First-principles data

formula  space group  case  method  conduction-band effective mass [mₑ]
GeC7  P-43m  +1% biaxial strain in the (001) plane  GFN1-xTB (tight binding)  0.59